First-principles data

r²SCAN gives monoclinic SrMgZn4P4 in C2/m, #12 an ε(0) of 36.9.